According to PBEsol, Ba-doped antipolar orthorhombic Pbca ZrO2 with 3.12% Ba on the cation sites and 1.56% charge-compensating O vacancies on the O sites (-3% biaxial strain relative to the polar phase's (001) plane, lowest-energy orientation for this phase, one Zr31BaO63 SQS cell) (remark: not checked against measurements) has a ΔE relative to the polar Pca2_1 film of -78.7 meV per formula unit.

According to r²SCAN+rVV10, wurtzite-type Al0.67Sc0.33N containing 4.17 at.% substitutional arsenic on an anion basis (σ = 0, monodomain, single SQS configuration, Al32Sc16N46As2) (remark: not checked against measurements) has a piezoelectric modulus e33 of 2.02 C/m2, a piezoelectric modulus e31 of -0.61 C/m2, a piezoelectric modulus e15 of -0.26 C/m2 and a piezoelectric modulus e31,f of a laterally clamped film of -1.60 C/m2.